SOGGA11 run on KRbNa2S2 [P4mm, #99] finished: B_0 = 15 GPa
optB88-vdW run on PbZn3Te4 [P-43m, #215] finished: B_0 = 35 GPa
HISS run on LaRu2SiAs [I4mm, #107] finished: B_0 = 141 GPa
MACE-MPA-0 (machine-learned potential) run on CaSc2SnO6 [R3] finished: B_0 = 146 GPa
GGA-PBEsol run on SrNi [P63/mmc] finished: B_0 = 46 GPa
HSE run on Mo6B2Ge [P312, #149] finished: B_0 = 198 GPa
GGA-PBEsol run on CsCaLaI6 [P312, #149] finished: B_0 = 6 GPa
GGA-PBEsol run on SrCu2S2 [I4/mmm, #139] finished: B_0 = 80 GPa
HSE run on La2BCl [R-3m, #166] finished: B_0 = 45 GPa
PET-OMAD-S (machine-learned potential) run on La2PSe [R-3m, #166] finished: B_0 = 68 GPa
HSE run on Au2NiGa [P4/mmm, #123] finished: B_0 = 152 GPa
SevenNet-l3i5 (machine-learned potential) run on Mg2CoPtCu4 [I4/mmm, #139] (remark: not the ground state) finished: B_0 = 137 GPa